{"formula": "Al2Ga2SbAs3", "sg": "R3m", "case": "(11-20) slab, 4.1 Å film", "xc": "PBE", "electron affinity [eV]": 3.6}
{"formula": "La2SO6", "sg": "C2/c", "case": "(001) slab, 16.1 Å film", "xc": "LDA", "electron affinity [eV]": 1.1}
{"formula": "CdHg2S3", "sg": "P3m1", "case": "(11-20) surface, 6.3 Å film", "xc": "PBE", "electron affinity [eV]": 4.6}
{"formula": "Li4GeSiS6", "sg": "Cm", "case": "(010) slab, 11.8 Å film", "xc": "HSEsol", "electron affinity [eV]": 3.3}
{"formula": "AlIn2P2As", "sg": "Imm2", "case": "(100) slab, 6.2 Å film", "xc": "r²SCAN", "electron affinity [eV]": 4.6}
{"formula": "Ti2CaSrO6", "sg": "I-42m", "case": "(100) slab, 8.1 Å film", "xc": "PBE", "electron affinity [eV]": 3.8}
{"formula": "AlGa3P2As2", "sg": "Cm", "case": "(010) slab, 9.9 Å film", "xc": "MS2", "electron affinity [eV]": 4.3}
{"formula": "NiWO4", "sg": "P2/c", "case": "(001) surface, 4.9 Å film", "xc": "r²SCAN", "electron affinity [eV]": 5.3}
{"formula": "orthorhombic tridymite (SiO2)", "sg": "C2221", "case": "(110) surface, 4.4 Å film", "xc": "HSE06@PBE", "electron affinity [eV]": 2.4, "measured": "SiO2 (amorphous): electron affinity = 0.9 eV (300 K, approximate)"}
{"formula": "BeNaAs", "sg": "P6_3/mmc", "case": "(11-20) slab, 5.7 Å film", "xc": "r²SCAN", "electron affinity [eV]": 3.0}
{"formula": "GeBi2Se4", "sg": "R3m", "case": "2D form, 1 layer", "xc": "r2SCAN+rVV10", "remark": "doubtful", "electron affinity [eV]": 4.8}
{"formula": "1T-hafnium(IV) sulfide", "sg": "P-3m1", "case": "2D form, 5 layers", "xc": "PBE+D3(BJ)", "electron affinity [eV]": 5.2}
{"formula": "alpha-aluminum(III) oxide", "case": "(0001) slab, 6.6 Å film", "xc": "PBEsol", "electron affinity [eV]": 2.0, "measured": "Al2O3 (phase not stated): electron affinity = 1.92 eV"}
{"formula": "ordered Mg0.6Zn0.4O", "sg": "C2/m", "case": "(100) slab, 8.7 Å film", "xc": "PBE+D3", "electron affinity [eV]": 4.1}
{"formula": "magnesium difluoride (MgF2)", "sg": "Pa-3", "case": "(001) slab, 4.9 Å film", "xc": "HSE06@PBE", "electron affinity [eV]": 2.1}
{"formula": "GaIn2As2Sb", "sg": "Imm2", "case": "(010) slab, 19.6 Å film", "xc": "HSE03", "electron affinity [eV]": 4.1}